| Compound | Case | Theory | Remark | Total electron-impact ionization cross section at 100 eV [Å²] | Total electron-impact ionization cross section at 200 eV [Å²] | Total electron-impact ionization cross section at 500 eV [Å²] | Total electron-impact ionization cross section at 1000 eV [Å²] |
|---|---|---|---|---|---|---|---|
| gaseous AlH2(OSiMe3) | name: dihydrido(trimethylsiloxo)aluminium | binary-encounter-Bethe (BEB) theory on Hartree-Fock orbitals with an ωB97M-V threshold | not checked against measurements | 15.9 | 12.5 | 7.24 | 4.36 |
| gaseous SiF3(dmae) | name: (2-dimethylaminoethoxy)trifluorosilane | binary-encounter-Bethe (BEB) theory on Hartree-Fock orbitals with an ωB97M-V threshold | not checked against measurements | 17.3 | 14.9 | 9.31 | 5.79 |
| gaseous IrO2F2 | name: difluorodioxoiridium | binary-encounter-Bethe (BEB) theory on Hartree-Fock orbitals with an ωB97M-V threshold | not checked against measurements; its ionization threshold is unsure; Hartree-Fock's electronic state may differ from DFT's | 8.09 | 7.44 | 4.92 | 3.13 |
| gaseous SiN | name: silicon mononitride | binary-encounter-Bethe (BEB) theory on Hartree-Fock orbitals with an ωB97M-V threshold | not checked against measurements | 4.58 | 3.52 | 2.01 | 1.21 |
| gaseous Zn(OAc)2 | name: bis(acetato)zinc | binary-encounter-Bethe (BEB) theory on Hartree-Fock orbitals with an ωB97M-V threshold | not checked against measurements | 16.4 | 14.2 | 9.07 | 5.73 |
| gaseous CoOCl2 | name: dichlorooxocobalt | binary-encounter-Bethe (BEB) theory on Hartree-Fock orbitals with an ωB97M-V threshold | not checked against measurements; Hartree-Fock's electronic state may differ from DFT's | 9.30 | 7.72 | 4.78 | 2.97 |
| gaseous SiH3(OtBu) | name: (tert-butoxy)silane | binary-encounter-Bethe (BEB) theory on Hartree-Fock orbitals with an ωB97M-V threshold | not checked against measurements | 15.2 | 12.2 | 7.14 | 4.33 |
| gaseous Nb(NtBu)F3 | name: (tert-butylimido)trifluoroniobium | binary-encounter-Bethe (BEB) theory on Hartree-Fock orbitals with an ωB97M-V threshold | not checked against measurements; Hartree-Fock's electronic state may differ from DFT's | 17.9 | 15.2 | 9.40 | 5.83 |